{"compound": "NiAs-type CrS", "system": "cell parameters taken from NbS", "method": "HSE06", "net magnetization [μB per atom]": 2.00}
{"compound": "Cs2PuCl6", "space_group": "P-3m1", "system": "(11-20) biaxial strain, ε = +1.6%", "method": "PBE0", "net magnetization [μB per atom]": 0.44}
{"compound": "AuNi2", "space_group": "I4/mmm", "method": "r²SCAN", "net magnetization [μB per atom]": 0.46}
{"compound": "VMn3Sn2C2", "space_group": "P3m1", "method": "GGA-PBEsol", "net magnetization [μB per atom]": 0.70}
{"compound": "D03-ordered Fe3Al", "system": "(001) biaxial strain, ε = +2%", "method": "r2SCAN+SOC", "net magnetization [μB per atom]": 1.85, "experimental value": "unstrained Fe3Al (Fm-3m): saturation moment per atom 1.3 μB"}
{"compound": "Mn3Ni2", "space_group": "Immm", "method": "PBEsol+SOC", "remark": "doubtful", "net magnetization [μB per atom]": 0.00}
{"compound": "Ni2SiO4 spinel", "system": "(111) biaxial strain, ε = -1.5%", "method": "TASK", "net magnetization [μB per atom]": 0.57}
{"compound": "MnGa", "space_group": "P2_13", "method": "SOGGA", "net magnetization [μB per atom]": 1.01}
{"compound": "TaCrMn", "space_group": "Imma", "method": "LDA", "net magnetization [μB per atom]": 0.22}
{"compound": "ZrVBr6", "space_group": "P-31m", "system": "at a pressure of 3 GPa", "method": "HISS", "net magnetization [μB per atom]": 0.00}
{"compound": "PtNiCu2", "space_group": "Pmm2", "method": "AM05", "net magnetization [μB per atom]": 0.09}
{"compound": "Hf2FeCoAl8", "space_group": "I4/mmm", "method": "r²SCAN", "net magnetization [μB per atom]": 0.09}
{"compound": "Ta2CrCo", "space_group": "Fm-3m", "method": "GAM", "net magnetization [μB per atom]": 0.27}
{"compound": "MnCo3B2", "space_group": "Fmm2", "method": "HSE06", "net magnetization [μB per atom]": 1.25}
{"compound": "Sr2MnO3", "space_group": "Immm", "method": "rMS-RPBEl", "net magnetization [μB per atom]": 0.56}
{"compound": "MgMoNi2C", "space_group": "P4/mmm", "method": "GGA-PBEsol", "net magnetization [μB per atom]": 0.26}
{"compound": "PtPdCoNi", "space_group": "Imma", "method": "LDA", "net magnetization [μB per atom]": 0.85}
{"compound": "Ru2Si3", "space_group": "I4/mmm", "method": "r2SCAN+D3(BJ)", "net magnetization [μB per atom]": 0.25}
{"compound": "Ni9CdIn2", "space_group": "P-3m1", "method": "r²SCAN", "net magnetization [μB per atom]": 0.27}
{"compound": "NiSnF6", "space_group": "R-3", "system": "at 10 GPa", "method": "PBEsol+SOC", "net magnetization [μB per atom]": 0.25}
{"compound": "Ti2CoIn", "space_group": "F-43m", "method": "LDA", "net magnetization [μB per atom]": 0.50}
{"compound": "VInO2", "space_group": "R-3m", "method": "r2SCAN+D3(BJ)", "net magnetization [μB per atom]": 0.46}
{"compound": "RuCo2Ga", "space_group": "Fm-3m", "method": "LDA", "net magnetization [μB per atom]": 0.88}
{"compound": "CoNiZnSn", "space_group": "F-43m", "method": "HSE12s", "net magnetization [μB per atom]": 0.46}